We ran HSE06 + spin-orbit coupling on Cd₂HgTe₃ in Cc and found that its intrinsic Seebeck coefficient at 600 K with DOS scattering is -590 uV/K and its intrinsic Seebeck coefficient at 900 K with DOS scattering is -388 uV/K.